Simulation summary

Tl₂Cu₃PdF₁₂ (C2, No. 5) by r²SCAN shifted to the HSE06 gap -> index of refraction along b at a wavelength of 589 nm 1.84, refractive index n at 6° from [100] (λ = 589 nm) 1.86, index of refraction at 589 nm almost perpendicular to the ab-plane 2.05
YAgSnS3 (C2/m), 119Sn Mössbauer spectrum by DFT (r2SCAN) -> tin isomer shift referenced to SnO₂ or CaSnO₃ 4.03 mm/s, quadrupolar splitting for Sn -0.56 mm/s, zz component of the Sn electric-field-gradient tensor in its principal axis system 6.59 ×10²¹ V/m², EFG asymmetry (Sn) 0.32
Pt3CuZn (C2/c) by DFT (r2SCAN) -> reflectivity at 450 nm 59 %, reflectivity at 550 nm 62 %, reflectivity at 633 nm 63 %, reflectivity at 650 nm 64 %
Ca₂Rh₃Bi₄ (Fmmm, No. 69) by DFT (r2SCAN) -> minimum rhodium–bismuth bond distance d_min 2.70 angstrom, Ca–Ca nearest-neighbor distance 3.30 angstrom